Calculated properties

Task: estimate the HSE06 hybrid DFT result for a (001)-oriented surface of orthorhombic CsI₃ in Pnma, orthorhombic (15.7 Å thick film).
Answer: E_vac − E_VBM 6.80 eV

Task: estimate the HSE06 hybrid DFT result for a (110)-oriented surface of tetragonal ordered PbS₀.₂₅Se₀.₇₅ in P4/mmm, tetragonal (9.1 Å thick film).
Answer: E_vac − E_VBM 4.68 eV

Task: estimate the DFT (PBE) result for a (10-10)-oriented surface of hexagonal Cd₂MgSe₃ in P6₃mc, hexagonal (3.8 Å thick film).
Answer: E_vac − E_VBM 5.73 eV

Task: estimate the DFT (PBEsol) result for a (001)-oriented surface of rock salt FRb in Fm-3m, cubic (14.4 Å thick film).
Answer: E_vac − E_VBM 5.41 eV